Computed values

PET-OMat-S (machine-learned potential) gives RuNi2Cu [P-6m2, No. 187] a bulk modulus B0 of 194 GPa.